1. reaction SiH2Cl2* → SiH2Cl* + Cl* on Si-terminated PtSi(011) (axes b < a < c) precovered with 4.4 PF3 per nm², in-plane cell area 1.58 nm²: rev-vdW-DF2 (remark: the layer has a lower arrangement that the search missed; the surface itself rearranges; the layer rearranges into a higher form than its reference, and a lower one may exist; the search may have missed a lower arrangement of the layer) Si–Cl distance in the transition state, breaking bond 2.34 Å, rigid-slab imaginary frequency at the first-order saddle point, given as a positive number 118 cm^-1, Bader charge on the adsorbate in the transition state (net) -0.17 e, ZPE correction to the forward barrier -0.02 eV
2. amorphous In-Ga-Zn-O (In:Ga:Zn = 2:3:1), In atom (bonded to 5 O; to 6 O without the defect; 3.99 Å from the defect) at an O vacancy (charge 0; the missing O was bonded to 1 In, 2 Ga and 1 Zn; nearest metals In at 1.6 Å, Ga at 1.7 Å, Ga at 2.3 Å, Zn at 2.8 Å and Ga at 3.4 Å): DFT (r2SCAN) (remark: such values missed their lab check, which had only other elements; a learned potential made the glass) ¹¹⁵In NQCC (C_Q) -151 MHz, asymmetry parameter of the nuclear quadrupole interaction 0.44
3. P-4m2 Si3Ge with 3.8×10²⁰ Te atoms/cm³ occupying 1.04% of the Si positions, ordered alloy, periodic array of neutral dopants, site beside 2 Si and 2 Ge, at the undoped r2SCAN lattice, a competing form, moved to the site beside 4 Si, site symmetry -42m: DFT (r2SCAN) (remark: not checked against measurements) energy relative to the preferred form with site symmetry mm2 0.22 eV, average bond length around Te 2.647 Å, off-centre displacement of tellurium 0.00 Å
4. an O vacancy with added H and F near the interface of SiO2 on Si(001) (model 2), 0.8 Å into the Si from interface 1: HISS (remark: one site in one model; not checked against measurements) reaction energy for passivation exchanging atoms with gas-phase H2 and F2, Fermi level at mid-gap of Si, exothermic negative -3.89 eV, passivation reaction energy (negative if exothermic) from HF (Fermi level at mid-gap of Si) -0.85 eV
5. amorphous In-Ga-Zn-O (In:Ga:Zn = 10:1:1), In atom (with a share of the trapped electrons; neighbours O at 2.20, 2.29, 2.30, 2.37 and 2.38 Å; nearest metal Ga at 2.80 Å; 2.0 Å from the defect) at an O vacancy with one H 3.3 Å away (charge -1; as H on metal; the missing O was bonded to 2 Ga and 1 Zn; the metals nearest to the vacant site are Ga at 1.6 Å, In at 2.0 Å, Ga at 2.2 Å, Zn at 3.3 Å and In at 3.7 Å): DFT (r2SCAN) (remark: a learned potential made the glass; it may ionize in a larger cell; metals trap two of the electrons, and in HSE06 such forms are almost never as stable as charge +1; includes a lasting rearrangement of the glass) sphere-projected s population difference for the same atom (defective minus defect-free) 0.10
6. initially bare Cu2O(111), after adsorbing 7.3 HBr per nm², 1.24 nm² cell: r2SCAN+rVV10 (remark: a rebuilt layer, which a real surface needn't reach) highest occupied energy level in the top half of the slab with respect to vacuum -5.31 eV, CBM of the slab's upper half vs. vacuum -3.95 eV
7. α-cristobalite SiO2(101) with 4.9 single silanols per nm², band of the bend of SiH bonded to two N and O (mixed with the torsion of OH bonded to Si; the lower in wavenumber of 2 such; one mode per cell) at the reacting site after the step Hf-O-H* + SiH(NMe2)3 → Hf-O-SiH(NMe2)2* + HNMe2 (earlier: HfCl4 binds at O-H and loses Cl as HCl, then H2O replaces the grafted group's Cl with OH, releasing HCl (three times)), 1.6 nm² cell: r2SCAN+rVV10 (remark: not checked against measurements; the product may have lower forms) infrared intensity I_⊥ (per cell, field perpendicular to the surface plane) 9.5 km/mol
8. indium gallium oxide (amorphous, 2 In per 1 Ga), In atom (bonded to 6 O; 2.51 Å from the defect) at interstitial H (charge +1; as a hydroxyl; nearest metals In at 2.5 Å, In at 2.5 Å, In at 2.6 Å, In at 2.9 Å and Ga at 3.0 Å): DFT (r2SCAN) (remark: such values missed their lab check, which had only other elements; a learned potential made the glass) ¹¹⁵In NQCC (C_Q) -73 MHz, asymmetry parameter of the nuclear quadrupole interaction 0.78
9. α-Al2O3 in No. 167, pair made of a substitutional Ge impurity at the Al site and a substitutional F impurity at the O site (Ge_{Al}–F_{O}), charge -1, spin 1/2, about C1 symmetry, nucleus: Al with 6 O at 1.87 to 2.03 Å, 3.03 Å from the atom with the most spin: hybrid DFT (HSE06) (remark: this charge is never the stable one) aluminum-27 nuclear quadrupole coupling eQV_zz/h 3.26 MHz, nuclear quadrupole coupling asymmetry η 0.18, integrated spin magnetization in the atom's Voronoi volume 0.045 electrons, s-orbital spin population in the atom's PAW sphere 0.002 electrons, p-orbital spin population in the atom's PAW sphere 0.004 electrons, integrated d spin density inside the atomic PAW sphere 0.004 electrons
10. gallium zinc oxide (amorphous, 1 Ga per 5 Zn), Ga atom (neighbours O at 1.82, 1.83, 1.87 and 1.89 Å; nearest metal Zn at 2.63 Å), quenched sample no. 5, free of defects: DFT (r2SCAN) (remark: not checked against measurements; a learned potential made the glass) initial-state Ga 1s core-level binding energy shift relative to the Ga average in the defect-free film 0.04 eV
11. CH2OH* → CH2* + OH* on Ir(100): r2SCAN+rVV10//rev-vdW-DF2 (remark: the same calculation in rev-vdW-DF2 missed its lab check) activation energy (E_a) relative to the adsorbed reactant state 0.60 eV
12. reaction MeCpH* → (MeCp)* + H* on Hf/N-terminated HfN(100), MeCpH: 1-methylcyclopentadiene: harmonic transition-state theory on optB88-vdW//rev-vdW-DF2 (remark: the same calculation in rev-vdW-DF2 missed its lab check on barriers) log10 of the forward rate constant in s⁻¹ at 200 °C 7.8, log10 of the forward rate constant in s⁻¹ at 300 °C 8.8, log10 of the forward rate constant in s⁻¹ at 400 °C 9.6, log10 of the reverse rate constant in s⁻¹ at 300 °C, per site at unit coverages 0.9, log10 of the reactive uptake coefficient per gas-surface collision at T = 300 °C 0.0